DFT results

crystal & symmetry & system & theory & remark & result \\
\hline
Ho$_2$LuN$_3$ & #164 & - & r2SCAN & 4f levels left out & energy above the hull (EAH) 4 meV per atom; volumetric mass density 10.85 g/cc \\
KEu$_2$I$_5$ & #14 & - & r²SCAN+rVV10 & - & closest Eu–I contact distance 3.20 Å; closest K–I contact distance 3.53 Å \\
MnCo$_5$ & #123 & - & r²SCAN + spin-orbit coupling & - & magnetic anisotropy constant K -0.88 MJ/m³; magnetic anisotropy energy (MAE) -0.062 meV per magnetic atom; spin magnetization 2.20 T \\
Rb$_3$YNp$_2$Se$_6$ & #12 & - & r²SCAN+rVV10 & - & m* of holes at 11° from the a-axis 0.62 m_e; hole mass 11° off the ab-plane normal 3.5 m_e; effective hole mass parallel to b 4.2 m_e \\
Sr$_3$YS$_4$ & #65 & - & r²SCAN+rVV10 & - & second-order elastic constant C$_{11}$ 117 GPa; second-order elastic constant C$_{12}$ 20.1 GPa; second-order elastic constant C$_{13}$ 58.6 GPa; second-order elastic constant C$_{22}$ 157 GPa; second-order elastic constant C$_{23}$ 18.6 GPa; second-order elastic constant C$_{33}$ 117 GPa \\
CoRh2Zn & P4/mmm & - & r2SCAN & - & unscreened intraband plasma energy 5.21 eV; unscreened plasma energy (minimum over polarisation directions) 4.91 eV; Q$_{LSP}$ (−ε′/ε″) at 633 nm 0.30; total solar absorptance of an opaque surface 36 %; visible light transmission (VLT) through a 10 nm film 18 %; energy width ΔE of the hyperbolic window 0.00 eV \\
C$_{16}$H$_{12}$Br$_2$CuN$_4$ & #2 & - & r²SCAN+rVV10 & - & theoretical energy band gap 1.08 eV \\
Cs$_2$TlIBr$_2$ & #139 & - & r²SCAN+rVV10 & - & closest Tl–Br contact distance 3.40 Å; closest Tl–I contact distance 3.55 Å; closest Cs–Br contact distance 3.57 Å \\
AgBi & P21/m & - & r²SCAN+rVV10 & - & Fermi-level DOS projected onto Ag 4d orbitals (per eV per Ag atom) 0.064; Fermi-level DOS projected onto Bi 6s orbitals (per eV per Bi atom) 0.026; Fermi-level DOS projected onto Bi 6p orbitals (per eV per Bi atom) 0.65 \\
pyrochlore lutetium digermanate & - & - & r2SCAN & - & dE_g/dP 54.9 meV/GPa; theoretical derivative of the band gap with respect to ln V -12.4 eV; theoretical direct band gap deformation potential ∂E$_g$,dir/∂ln V -13.0 eV; bulk modulus −V(∂P/∂V) 226 GPa \\
CuPd3O6 & Cmmm & - & r2SCAN & - & volume dependence of the magnetic moment, ∂ln m/∂ln V -0.10; bulk modulus −V(∂P/∂V) 199 GPa \\
C$_{12}$H$_{16}$CuN$_2$O$_8$ & #2 & - & r²SCAN+rVV10 & - & second-order elastic constant C$_{44}$ 6.3 GPa; second-order elastic constant C$_{55}$ 19.5 GPa; second-order elastic constant C$_{66}$ 5.6 GPa; second-order elastic constant C$_{14}$ -5.6 GPa; second-order elastic constant C$_{15}$ -0.3 GPa; second-order elastic constant C$_{16}$ 1.2 GPa \\
CuZn(SeO3)2 & P21/c & - & r2SCAN & - & total magnetic moment per atom 0.10 Bohr magnetons per atom \\
Y$_3$Fe$_2$Ge$_4$ & #12 & - & r2SCAN & - & mean Bader atomic volume of yttrium 15.9 Å³; mean Bader atomic volume of iron 15.1 Å³; mean Bader atomic volume of germanium 24.2 Å³ \\
BaSn$_2$S$_3$ & #15 & - & r²SCAN+rVV10 & - & dE_g/dP -140 meV/GPa; theoretical derivative of the band gap with respect to ln V 2.99 eV; theoretical direct band gap deformation potential ∂E$_g$,dir/∂ln V 3.32 eV; bulk modulus −V(∂P/∂V) 21.4 GPa \\
Y$_2$ScRhGa$_3$Ge$_2$ & #38 & - & r2SCAN & - & mean Bader effective charge Q$_B$ of Y 1.60 e; mean Bader effective charge Q$_B$ of Sc 1.53 e; mean Bader effective charge Q$_B$ of Rh -1.37 e; mean Bader effective charge Q$_B$ of Ga -0.09 e; mean Bader effective charge Q$_B$ of Ge -1.55 e \\
ZnInGa$_3$ & #107 & - & r2SCAN & - & formation enthalpy 0.05 eV per atom \\
Hf$_6$CrRu$_5$ & #71 & - & r2SCAN & - & number of electrons in occupied 5d states per Hf atom 2.9; centroid of the occupied Hf 5d PDOS (E$_F$ = 0) -2.90 eV; number of electrons in occupied 3d states per Cr atom 5.1; centroid of the occupied Cr 3d PDOS (E$_F$ = 0) -2.04 eV; number of electrons in occupied 4d states per Ru atom 7.4; centroid of the occupied Ru 4d PDOS (E$_F$ = 0) -2.86 eV \\
YScSb2 & Pmmn & - & r²SCAN+rVV10 & - & unscreened intraband plasma energy 2.46 eV; lowest plasmon excitation energy 15.22 eV; total solar absorptance of an opaque surface 57 %; visible light transmission (VLT) through a 10 nm film 32 %; energy width ΔE of the hyperbolic window 0.00 eV; average interband contribution to Im(ε) in the 800–2500 nm range 10 \\
Pd7InGe2 & I4/mmm & - & r2SCAN & - & R at λ = 450 nm 54 %; R at λ = 550 nm 59 %; R at λ = 633 nm 62 %; R at λ = 650 nm 63 % \\
Ca$_2$Pd$_5$Ga$_5$ & #47 & - & r2SCAN & - & imaginary part of the interband dielectric function at 3 eV 8.0; imaginary part of the interband dielectric function at 5 eV 6.4 \\
Na$_2$InSbSe$_4$ & #10 & Sb-121 Mossbauer data & r²SCAN+rVV10 & - & Sb isomer shift δ (vs. InSb) -8.56 mm/s; quadrupole coupling eQV_zz at the Sb site -0.51 mm/s; zz component of the Sb electric-field-gradient tensor in its principal axis system 1.17 ×10²¹ V/m²; η$_Q$(Sb) 0.44 \\
TbCuAs$_2$ & #129 & - & r2SCAN & - & average interband contribution to Im(ε) in the 800–2500 nm range 15 \\
Cu$_2$MgSe$_2$ & #4 & - & r2SCAN & - & ΔE(VB1–VB2) 0.73 eV \\
CaSc$_2$Pd$_9$ & #123 & - & r2SCAN & - & Fermi-level DOS projected onto Ca 3d orbitals (per eV per Ca atom) 0.31; Fermi-level DOS projected onto Sc 3d orbitals (per eV per Sc atom) 0.41; Fermi-level DOS projected onto Pd 4d orbitals (per eV per Pd atom) 0.57 \\
Ca2LaMn4AmO12 & Pm & - & r²SCAN+U & - & ħω_p 2.26 eV; √⟨v_F²⟩ 3.01 ×10⁵ m/s; ρλ 35.9 ×10⁻¹⁶ Ω m²; min. plasma freq. 2.09 eV; maximum plasma energy ħω_p 2.53 eV; ρλ product along the best axis 31.3 ×10⁻¹⁶ Ω m² \\
zirconium monoarsenide (ZrAs) & #225 & - & r2SCAN & metallic, and in good metals electrons carry most of the heat & electronic thermal conductivity at room temperature from the Wiedemann–Franz law (PBEsol) 22 W/m·K; bulk-to-shear modulus ratio 1.86; speed of longitudinal sound waves 5.65 km/s; transverse elastic wave velocity v$_t$ 3.16 km/s; average sound speed v$_{avg}$ 3.52 km/s; Debye temperature 384 K; κ$_L$,min 0.89 W/m·K \\
C$_4$H$_4$N$_2$O$_2$ & #61 & - & r²SCAN+rVV10 & - & energy above the hull (EAH) 373 meV per atom; E$_{coh}$ 4.82 eV per atom; volumetric mass density 1.62 g/cc \\
minyulite (KAl$_2$(PO$_4$)$_2$F·4H$_2$O) & - & - & r²SCAN+rVV10 & - & mean Bader effective charge Q$_B$ of K 0.89 e; mean Bader effective charge Q$_B$ of Al 2.62 e; mean Bader effective charge Q$_B$ of H 0.65 e; mean Bader effective charge Q$_B$ of P 3.90 e; mean Bader effective charge Q$_B$ of O -1.52 e; mean Bader effective charge Q$_B$ of F -0.91 e \\
BiGaO$_4$ & #65 & - & r2SCAN & - & real part of the dielectric function at 633 nm 6.2; imaginary permittivity ε″ at 633 nm 1.9 \\
La$_2$YAg$_2$Al$_7$ & #166 & - & r2SCAN & - & shear modulus 51.0 GPa; elastic modulus 127 GPa; Poisson coefficient 0.24; volumetric mass density 5.19 g/cc; bulk modulus −V(∂P/∂V) 81.3 GPa; A^U 0.06 \\
Rb$_3$Pa$_2$S$_5$Cl$_2$ & #139 & - & HSE06 & - & theoretical smallest direct band-gap energy E$_g$,dir 1.05 eV \\